With MACE-MPA-0 (machine-learned potential), we obtain for Al7 As1 In1 N5 P2 (Pm) an E_f of -0.73 eV per atom.